Calculated properties

formula & space group & case & method & remark & result \\
\hline
Ca2NbNi3As4 & P-4m2 & neutral Ni vacancy (4-fold site), 30-atom cell & HSE06 & - & N(E) within ~0.4 eV of E$_F$ 0.366 states/eV per atom \\
Hf2AuN (hafnium gold nitride) & P63/mmc, no. 194 & Sb incorporated on the Au sublattice, substitution level 1/8 & AM05 & - & N(E) within ~0.4 eV of E$_F$ 0.449 states/eV per atom \\
Mg$_3$La$_4$ & Cmmm & cadmium atom occupying a magnesium lattice site, 1 in every 12 substituted & HSE06 & - & N(E) within ~0.4 eV of E$_F$ 1.113 states/eV per atom \\
Nb2WMoSi8 & Cmm2 & neutral H interstitial, 36-atom cell & WC & - & N(E) within ~0.4 eV of E$_F$ 0.255 states/eV per atom \\
SrMg$_6$Ga$_2$ & P4/mmm & - & PBEsol+D3(BJ) & - & N(E) within ~0.4 eV of E$_F$ 0.406 states/eV per atom \\
HfNbCr$_4$ & F-43m & vanadium atom occupying a chromium lattice site, 1 in every 16 substituted & r2SCAN+rVV10 & - & N(E) within ~0.4 eV of E$_F$ 0.604 states/eV per atom \\
Sc$_3$PTe & P2$_1$/m & - & rev-vdW-DF2 & - & N(E) within ~0.4 eV of E$_F$ 0.837 states/eV per atom \\
Mn$_4$GeS$_8$ & R-3m & neutral manganese vacancy (site 1 of 2), supercell size: 26 atoms & r2SCAN-L & - & N(E) within ~0.4 eV of E$_F$ 0.377 states/eV per atom; spin polarisation near the Fermi level -10.88 %; net magnetic moment of the simulation cell (spin only) 20.47 Bohr magnetons; maximum atom-resolved spin moment 3.839 Bohr magnetons \\
Sc$_4$CuC$_2$Sb & P-6m2 & neutral antimony antisite on the copper site, supercell size: 32 atoms & LDA & - & N(E) within ~0.4 eV of E$_F$ 0.440 states/eV per atom \\
ZrPtSe$_2$Te$_2$ & P3m1 & neutral zirconium antisite on the platinum site (next to 3 Se and 3 Te), supercell size: 36 atoms & HSE06 & - & N(E) within ~0.4 eV of E$_F$ 0.243 states/eV per atom \\
CsGaP & Immm & Ge substituting for P, 1 in 10 & HSE03 & - & N(E) within ~0.4 eV of E$_F$ 0.194 states/eV per atom \\
MgHfRhGa & F-43m & In substituting for Ga, 1 in 8 & BEEF-vdW & - & N(E) within ~0.4 eV of E$_F$ 0.483 states/eV per atom \\
KRuO$_3$ & R-3 & neutral ruthenium vacancy, supercell size: 70 atoms & r2SCAN+SOC & doubtful: the cells may differ in a second way, such as a distortion that only some of them made, so their differences needn't come from the stated change & N(E) within ~0.4 eV of E$_F$ 0.385 states/eV per atom \\
Ti2Co3Si & P63/mmc & Hf substituting for Ti, 1 in 12 & r2SCAN+rVV10 & - & N(E) within ~0.4 eV of E$_F$ 0.938 states/eV per atom \\
Ba$_2$LaTi$_2$O$_7$ & I4/mmm & neutral oxygen vacancy (site 2 of 3), supercell size: 24 atoms & MVS & - & N(E) within ~0.4 eV of E$_F$ 0.315 states/eV per atom \\
Ba$_3$ZrCr$_2$O$_9$ & P-3m1 & neutral barium vacancy (site 1 of 2), supercell size: 30 atoms & HSE06 & - & N(E) within ~0.4 eV of E$_F$ 0.203 states/eV per atom; spin polarisation near the Fermi level 87.23 %; net magnetic moment of the simulation cell (spin only) 6 Bohr magnetons; maximum atom-resolved spin moment 2.118 Bohr magnetons \\
Ti$_5$Sn$_3$ & P6$_3$/mcm & lanthanum atom occupying a titanium lattice site (15-fold site), 1 in every 20 substituted & r2SCAN+SOC & - & N(E) within ~0.4 eV of E$_F$ 0.845 states/eV per atom \\
Y$_2$ScC & C2/c & - & PBEsol & doubtful: it relaxed to a cell whose proportions differ from the given one's by over 8% & N(E) within ~0.4 eV of E$_F$ 1.112 states/eV per atom; G$_H$ 36.49 GPa; VRH Young's modulus 91.19 GPa; highest phonon frequency at q = 0 for the cell used in the calculation 460.6 cm^-1; formation energy referenced to the Immm phases of Y$_3$C and Sc$_3$C 25.69 meV per atom; ν$_H$ 0.249 \\
Mg$_2$RhAl$_3$ & R-3m & - & BEEF-vdW & - & N(E) within ~0.4 eV of E$_F$ 0.349 states/eV per atom \\
Co$_4$PdSe$_8$ & I-4m2 & zinc atom occupying a cobalt lattice site, 1 in every 8 substituted & r2SCAN+rVV10 & - & N(E) within ~0.4 eV of E$_F$ 0.554 states/eV per atom \\
Ti$_3$C$_2$Si MAX phase & - & chromium atom occupying a titanium lattice site (3-fold site), 1 in every 24 substituted & HSE06 & - & N(E) within ~0.4 eV of E$_F$ 0.273 states/eV per atom \\
β-ZrSi & - & - & vdW-DF3-opt1 & - & N(E) within ~0.4 eV of E$_F$ 0.348 states/eV per atom \\
Ag$_3$GaBi$_3$S$_8$ & R-3m & neutral gallium antisite on the silver site, supercell size: 30 atoms & PBEsol & - & N(E) within ~0.4 eV of E$_F$ 0.138 states/eV per atom \\
NbHfBa2O6 & Fm-3m & - & LDA & - & N(E) within ~0.4 eV of E$_F$ 0.225 states/eV per atom \\
V$_5$W$_{11}$ & P4/mmm & - & PBEsol & - & N(E) within ~0.4 eV of E$_F$ 0.503 states/eV per atom \\
Ta$_2$Sn$_3$Se$_{10}$ & P-1 & neutral selenium antisite on the tin site (site 2 of 2), supercell size: 30 atoms & rVV10 & - & N(E) within ~0.4 eV of E$_F$ 0.306 states/eV per atom \\
Sc$_2$AsO & R-3m & chlorine atom occupying an oxygen lattice site, 25% Cl doping & r2SCAN+D3(BJ) & - & N(E) within ~0.4 eV of E$_F$ 0.373 states/eV per atom \\
Ni$_3$Al$_8$ & C2/m & copper atom occupying a nickel lattice site (next to 12 Al), 1 in every 9 substituted & vdW-DF-C09 & - & N(E) within ~0.4 eV of E$_F$ 0.462 states/eV per atom \\
RuIr$_3$Si$_2$ & Pmc2$_1$ & - & r2SCAN+rVV10 & - & N(E) within ~0.4 eV of E$_F$ 0.480 states/eV per atom \\
BaNbP$_2$O$_8$ & C2/m & chlorine atom occupying an oxygen lattice site (site 2 of 3), 1 in every 24 substituted & vdW-DF-cx & doubtful: the average over energy may be far from the value at the Fermi level itself, and can even change the other way & N(E) within ~0.4 eV of E$_F$ 0.549 states/eV per atom \\
YNi4GaAl2 & R-3m & neutral Ga-on-Ni antisite (13-fold site), 32-atom cell & r2SCAN & doubtful: the average over energy may be far from the value at the Fermi level itself, and can even change the other way & N(E) within ~0.4 eV of E$_F$ 0.463 states/eV per atom \\
Ba$_2$Sr$_3$InGa$_5$ & P-6m2 & neutral gallium vacancy (4-fold site), supercell size: 33 atoms & r2SCAN & - & N(E) within ~0.4 eV of E$_F$ 0.567 states/eV per atom \\